With PET-MAD-S 1.6 (machine-learned potential), we obtain for LaCdIn (P63mc) a lowest optical phonon at the zone centre (negative if imaginary) of 74.76 cm⁻¹.